Calculated properties

We ran r²SCAN on an O atom (bonded to 2 In and 1 Ga; 3.16 Å from the defect) at an O vacancy (charge 0; the missing O was bonded to 1 In and 2 Ga; nearest metals In at 1.7 Å, Ga at 1.8 Å, Ga at 2.6 Å, Ga at 3.1 Å and In at 3.8 Å) in amorphous In-Ga-Zn oxide (In:Ga:Zn = 3:2:1) (remark: such values missed their lab check; a learned potential made the glass) and found that its ¹⁷O quadrupole coupling C_Q (eQV_zz/h) is 4.01 MHz and its EFG tensor asymmetry is 0.58.